DFT results

alpha-cristobalite GeO2 (P41212); HSE06; calculated band gap 5.45 eV; vs observed: GeO2 (rutile, P42/mnm): band gap 4.68 eV
Sr4Pd (Pm-3m); r²SCAN; calculated band gap 0.00 eV